Relaxed structures from a DFT study of Mo2C (Pbcn); ζ-Fe2N-type structure, axes a < c < b, in tension along [010]

They can include metastable forms, forms that only their symmetry keeps from distorting, and reference structures, such as a clean host or a free molecule. Many lattices were held, and may come from another functional.

The crystal (Mo2C), relaxed in r2SCAN with its tensile strain held at 1% and its other strains free:
{"group": "Pbcn", "cell": {"a": 4.705, "b": 6.113, "c": 5.203}, "sites": [["C", "4c", 0, 0.3776, 0.25], ["Mo", "8d", 0.2455, 0.1221, 0.4201]]}

The crystal (Mo2C), relaxed in r2SCAN with its tensile strain held at 2.5% and its other strains free:
{"group": "Pbcn", "cell": {"a": 4.679, "b": 6.204, "c": 5.19}, "sites": [["C", "4c", 0, 0.3775, 0.25], ["Mo", "8d", 0.2462, 0.1223, 0.4195]]}

The crystal (Mo2C), relaxed in r2SCAN with its tensile strain held at 5% and its other strains free:
{"group": "Pbcn", "cell": {"a": 4.64, "b": 6.355, "c": 5.169}, "sites": [["C", "4c", 0, 0.3774, 0.25], ["Mo", "8d", 0.2472, 0.1227, 0.4188]]}

The crystal (Mo2C), relaxed in r2SCAN with its tensile strain held at 7.5% and its other strains free:
{"group": "Pbcn", "cell": {"a": 4.603, "b": 6.507, "c": 5.147}, "sites": [["C", "4c", 0, 0.1229, 0.75], ["Mo", "8d", 0.2482, 0.3773, 0.9181]]}

The crystal (Mo2C), relaxed in r2SCAN with its tensile strain held at 10% and its other strains free:
{"group": "Pbcn", "cell": {"a": 4.571, "b": 6.658, "c": 5.123}, "sites": [["C", "4c", 0, 0.3766, 0.25], ["Mo", "8d", 0.2493, 0.1227, 0.0823]]}

The crystal (Mo2C), relaxed in r2SCAN with its tensile strain held at 12.5% and its other strains free:
{"group": "Pbcn", "cell": {"a": 4.538, "b": 6.809, "c": 5.099}, "sites": [["C", "4c", 0, 0.1242, 0.75], ["Mo", "8d", 0.2494, 0.1226, 0.0828]]}

The crystal (Mo2C), relaxed in r2SCAN with its tensile strain held at 15% and its other strains free:
{"group": "Pbcn", "cell": {"a": 4.506, "b": 6.961, "c": 5.076}, "sites": [["C", "4c", 0, 0.1253, 0.75], ["Mo", "8d", 0.2479, 0.1225, 0.0835]]}

The crystal (Mo2C), relaxed in r2SCAN with its tensile strain held at 20% and its other strains free:
{"group": "Pbcn", "cell": {"a": 4.432, "b": 7.263, "c": 5.011}, "sites": [["C", "4c", 0, 0.1312, 0.75], ["Mo", "8d", 0.2451, 0.1196, 0.0881]]}

The crystal (Mo2C), relaxed in r2SCAN with its tensile strain held at 17.5% and its other strains free:
{"group": "Pbcn", "cell": {"a": 4.466, "b": 7.112, "c": 5.048}, "sites": [["C", "4c", 0, 0.3716, 0.25], ["Mo", "8d", 0.2464, 0.3791, 0.5858]]}

The crystal (Mo2C), relaxed in PBEsol with its tensile strain held at 1% and its other strains free:
{"group": "Pbcn", "cell": {"a": 4.689, "b": 6.069, "c": 5.17}, "sites": [["C", "4c", 0, 0.377, 0.25], ["Mo", "8d", 0.2458, 0.1223, 0.0802]]}

The crystal (Mo2C), relaxed in PBEsol with its tensile strain held at 2.5% and its other strains free:
{"group": "Pbcn", "cell": {"a": 4.663, "b": 6.159, "c": 5.157}, "sites": [["C", "4c", 0, 0.377, 0.25], ["Mo", "8d", 0.2463, 0.1225, 0.0809]]}

The crystal (Mo2C), relaxed in PBEsol with its tensile strain held at 5% and its other strains free:
{"group": "Pbcn", "cell": {"a": 4.622, "b": 6.309, "c": 5.137}, "sites": [["C", "4c", 0, 0.3768, 0.25], ["Mo", "8d", 0.2471, 0.1226, 0.0819]]}

The crystal (Mo2C), relaxed in PBEsol with its tensile strain held at 7.5% and its other strains free:
{"group": "Pbcn", "cell": {"a": 4.583, "b": 6.459, "c": 5.117}, "sites": [["C", "4c", 0, 0.3764, 0.25], ["Mo", "8d", 0.2478, 0.1226, 0.0828]]}

The crystal (Mo2C), relaxed in PBEsol with its tensile strain held at 10% and its other strains free:
{"group": "Pbcn", "cell": {"a": 4.548, "b": 6.61, "c": 5.093}, "sites": [["C", "4c", 0, 0.1241, 0.75], ["Mo", "8d", 0.2486, 0.3777, 0.9165]]}

The crystal (Mo2C), relaxed in PBEsol with its tensile strain held at 12.5% and its other strains free:
{"group": "Pbcn", "cell": {"a": 4.515, "b": 6.76, "c": 5.069}, "sites": [["C", "4c", 0, 0.3749, 0.25], ["Mo", "8d", 0.2496, 0.122, 0.0842]]}

The crystal (Mo2C), relaxed in PBEsol with its tensile strain held at 15% and its other strains free:
{"group": "Pbcn", "cell": {"a": 4.48, "b": 6.91, "c": 5.043}, "sites": [["C", "4c", 0, 0.3735, 0.25], ["Mo", "8d", 0.2493, 0.3786, 0.585]]}

The crystal (Mo2C), relaxed in PBEsol with its tensile strain held at 17.5% and its other strains free:
{"group": "Pbcn", "cell": {"a": 4.44, "b": 7.06, "c": 5.018}, "sites": [["C", "4c", 0, 0.1289, 0.75], ["Mo", "8d", 0.2479, 0.12, 0.4135]]}

The crystal (Mo2C), relaxed in PBEsol with its tensile strain held at 20% and its other strains free:
{"group": "Pbcn", "cell": {"a": 4.405, "b": 7.21, "c": 4.98}, "sites": [["C", "4c", 0, 0.3688, 0.25], ["Mo", "8d", 0.2469, 0.3809, 0.5887]]}

The crystal (Mo2C), relaxed in PBEsol with its tensile strain held at 22.5% and its other strains free:
{"group": "Pbcn", "cell": {"a": 4.373, "b": 7.361, "c": 4.949}, "sites": [["C", "4c", 0, 0.1332, 0.75], ["Mo", "8d", 0.2458, 0.119, 0.4095]]}

The crystal (Mo2C), relaxed in PBEsol with its tensile strain held at 25% and its other strains free:
{"group": "Pbcn", "cell": {"a": 4.344, "b": 7.511, "c": 4.921}, "sites": [["C", "4c", 0, 0.3653, 0.25], ["Mo", "8d", 0.2448, 0.3807, 0.5921]]}

The crystal (Mo2C), relaxed in PBEsol with its tensile strain held at 27.5% and its other strains free:
{"group": "Pbcn", "cell": {"a": 4.307, "b": 7.661, "c": 4.899}, "sites": [["C", "4c", 0, 0.3641, 0.25], ["Mo", "8d", 0.2433, 0.3797, 0.5943]]}

The crystal (Mo2C), relaxed in PBEsol with its tensile strain held at 30% and its other strains free:
{"group": "Pbcn", "cell": {"a": 4.277, "b": 7.811, "c": 4.881}, "sites": [["C", "4c", 0, 0.3629, 0.25], ["Mo", "8d", 0.2419, 0.3789, 0.5963]]}

The crystal (Mo2C), relaxed in PBEsol with its tensile strain held at 32.5% and its other strains free:
{"group": "Pbcn", "cell": {"a": 4.251, "b": 7.961, "c": 4.862}, "sites": [["C", "4c", 0, 0.3617, 0.25], ["Mo", "8d", 0.2408, 0.3781, 0.5981]]}

The crystal (Mo2C), relaxed in PBEsol with its tensile strain held at 35% and its other strains free:
{"group": "Pbcn", "cell": {"a": 4.235, "b": 8.112, "c": 4.843}, "sites": [["C", "4c", 0, 0.3599, 0.25], ["Mo", "8d", 0.2397, 0.3776, 0.5988]]}

The crystal (Mo2C), relaxed in PBEsol with its tensile strain held at 42.5% and its other strains free:
{"group": "Pbcn", "cell": {"a": 4.213, "b": 8.562, "c": 4.777}, "sites": [["C", "4c", 0, 0.3478, 0.25], ["Mo", "8d", 0.2373, 0.3744, 0.5999]]}

The crystal (Mo2C), relaxed in PBEsol with its tensile strain held at 40% and its other strains free:
{"group": "Pbcn", "cell": {"a": 4.213, "b": 8.412, "c": 4.801}, "sites": [["C", "4c", 0, 0.3528, 0.25], ["Mo", "8d", 0.2382, 0.3755, 0.5996]]}

The crystal (Mo2C), relaxed in PBEsol with its tensile strain held at 37.5% and its other strains free:
{"group": "Pbcn", "cell": {"a": 4.223, "b": 8.262, "c": 4.822}, "sites": [["C", "4c", 0, 0.3568, 0.25], ["Mo", "8d", 0.2389, 0.3766, 0.5993]]}

The crystal (Mo2C), relaxed in RPBE with its tensile strain held at 1% and its other strains free:
{"group": "Pbcn", "cell": {"a": 4.746, "b": 6.147, "c": 5.236}, "sites": [["C", "4c", 0, 0.1232, 0.75], ["Mo", "8d", 0.2467, 0.3776, 0.9199]]}

The crystal (Mo2C), relaxed in RPBE with its tensile strain held at 2.5% and its other strains free:
{"group": "Pbcn", "cell": {"a": 4.72, "b": 6.239, "c": 5.224}, "sites": [["C", "4c", 0, 0.1233, 0.75], ["Mo", "8d", 0.2473, 0.3774, 0.9193]]}

The crystal (Mo2C), relaxed in RPBE with its tensile strain held at 5% and its other strains free:
{"group": "Pbcn", "cell": {"a": 4.681, "b": 6.391, "c": 5.202}, "sites": [["C", "4c", 0, 0.3766, 0.75], ["Mo", "8d", 0.2482, 0.1228, 0.5815]]}

The crystal (Mo2C), relaxed in RPBE with its tensile strain held at 7.5% and its other strains free:
{"group": "Pbcn", "cell": {"a": 4.643, "b": 6.543, "c": 5.182}, "sites": [["C", "4c", 0, 0.1236, 0.75], ["Mo", "8d", 0.2491, 0.3771, 0.9179]]}

The crystal (Mo2C), relaxed in RPBE with its tensile strain held at 10% and its other strains free:
{"group": "Pbcn", "cell": {"a": 4.61, "b": 6.695, "c": 5.158}, "sites": [["C", "4c", 0, 0.376, 0.75], ["Mo", "8d", 0.2499, 0.3772, 0.0827]]}

The crystal (Mo2C), relaxed in RPBE with its tensile strain held at 12.5% and its other strains free:
{"group": "Pbcn", "cell": {"a": 4.577, "b": 6.847, "c": 5.133}, "sites": [["C", "4c", 0, 0.3751, 0.25], ["Mo", "8d", 0.2489, 0.3775, 0.5832]]}

The crystal (Mo2C), relaxed in RPBE with its tensile strain held at 15% and its other strains free:
{"group": "Pbcn", "cell": {"a": 4.543, "b": 6.999, "c": 5.108}, "sites": [["C", "4c", 0, 0.3737, 0.25], ["Mo", "8d", 0.2476, 0.378, 0.5839]]}

The crystal (Mo2C), relaxed in RPBE with its tensile strain held at 20% and its other strains free:
{"group": "Pbcn", "cell": {"a": 4.472, "b": 7.304, "c": 5.045}, "sites": [["C", "4c", 0, 0.369, 0.25], ["Mo", "8d", 0.2449, 0.3801, 0.5877]]}

The crystal (Mo2C), relaxed in RPBE with its tensile strain held at 22.5% and its other strains free:
{"group": "Pbcn", "cell": {"a": 4.439, "b": 7.456, "c": 5.015}, "sites": [["C", "4c", 0, 0.3671, 0.25], ["Mo", "8d", 0.2437, 0.3804, 0.5896]]}

The crystal (Mo2C), relaxed in RPBE with its tensile strain held at 25% and its other strains free:
{"group": "Pbcn", "cell": {"a": 4.408, "b": 7.608, "c": 4.988}, "sites": [["C", "4c", 0, 0.3655, 0.25], ["Mo", "8d", 0.2425, 0.3802, 0.5915]]}

The crystal (Mo2C), relaxed in RPBE with its tensile strain held at 27.5% and its other strains free:
{"group": "Pbcn", "cell": {"a": 4.371, "b": 7.76, "c": 4.969}, "sites": [["C", "4c", 0, 0.3639, 0.25], ["Mo", "8d", 0.2409, 0.3792, 0.5937]]}

The crystal (Mo2C), relaxed in RPBE with its tensile strain held at 17.5% and its other strains free:
{"group": "Pbcn", "cell": {"a": 4.505, "b": 7.151, "c": 5.079}, "sites": [["C", "4c", 0, 0.3712, 0.25], ["Mo", "8d", 0.2463, 0.3793, 0.5858]]}
